Computed values

With DFT-r2SCAN, we obtain for BaLa2Hg4 (Immm) an energy of formation of -0.6 eV/atom.